Simulation summary

Task: estimate the PBEsol on HSE06 geometries result for a vacancy of Ga next to a vacancy of N in wurtzite GaN (P63mc) (charge -1, spin 1/2, about C1 symmetry, nucleus: Ga with 4 N at 1.95 Å, 3.49 Å from the atom with the most spin).
Answer: ⁶⁹Ga quadrupole coupling constant 1.74 MHz and N↑ − N↓ in the atom's Voronoi cell -0.001 electrons